Computed values

Formula & System & Functional & Remark & F–Mo bond length [Å] & H···acceptor distance of the hydrogen bond accepted from O [Å] & Vertical offset Δz from the highest non-H atom of the pre-adsorption surface [Å] \\
\hline
(0001) face of wurtzite-structure ZnO after hydroxylation, carrying 5.6 OH bridges per nm² & F atom (bonded to Mo; accepting an H bond from O; one of 5 alike) of intact adsorbed MoF6, adsorbate coverage of 0.92 per nm² & r2SCAN+rVV10 & the slab has an unscreened polarization field; partly dissociated, with a bond stretched by over 18%; a bond of the surface opens & 1.93 & 1.69 & 2.4 \\